ZrMo2O8 (P-3m1) (at 6 GPa) was studied in r2SCAN+rVV10, where its computed smallest direct gap equals 3.498 eV.
orthorhombic AgS₂TaO₇ (Cmcm) (biaxially strained by +1.6% in the (100) plane) was studied in SCAN+rVV10, where its computed smallest direct gap equals 2.583 eV.
Within PBEsol, Ga2BN3 (Imm2) (at 5 GPa) is found to have a computed smallest direct gap of 2.858 eV.
monoclinic C₂₀H₁₂I₂N₄O₄ (Cc) was studied in HSE06+D3(BJ), where its computed smallest direct gap equals 2.030 eV and its hole mass (harmonic mean over directions) equals 1.379 m_e.